Simulation summary

At the LDA level, a (100)-oriented surface of Br3 Cs1 Sr1 in Pnma, no. 62 (thickness t = 8.4 Å) shows a calculated E_gap of 3.99 eV. At the HSE06 level, As4 Ga1 In5 P1 Sb1 in Cm, no. 8 (remark: doubtful: the step to a band edge, which was taken from another method's bands, may not hold here) shows a calculated E_gap of 0.00 eV.